First-principles data

With HSE, we obtain for a pair made of F at an interstitial site and a Mn atom occupying a Ga lattice site in gallium mononitride (GaN) (charge 0, spin 3/2, about Cs symmetry, nucleus: F with 1 Mn at 1.82 Å and 2 Ga at 2.04 Å, part of the defect, 1.82 Å from the atom with the most spin) (remark: in a test radical the isotropic part was over 25% off the all-electron value) a principal ¹⁹F hyperfine value (smallest in size) of -7.02 MHz, a principal ¹⁹F hyperfine value (middle in size) of 19.7 MHz, a principal ¹⁹F hyperfine value (largest in size) of 30.4 MHz and a core-polarization part of the isotropic ¹⁹F hyperfine coupling of 7.14 MHz.
With HSE, we obtain for B on Si's site next to interstitial F in zinc-blende SiGe [F-43m] (an ordered alloy, charge -1, spin 1/2, about C3v symmetry, nucleus: F with 1 B at 1.43 Å, part of the defect, 2.2 Å from the atom with the most spin) (remark: this charge is never the stable one; probably depends on the cell's size; in a test radical the isotropic part was over 25% off the all-electron value) a principal ¹⁹F hyperfine value (smallest in size) of 404 MHz, a principal ¹⁹F hyperfine value (middle in size) of 404 MHz, a principal ¹⁹F hyperfine value (largest in size) of 457 MHz and a core-polarization part of the isotropic ¹⁹F hyperfine coupling of -4.21 MHz.